Simulation summary

LaMnGe (space group P4/nmm) by r²SCAN -> formation enthalpy -0.68 eV atom⁻¹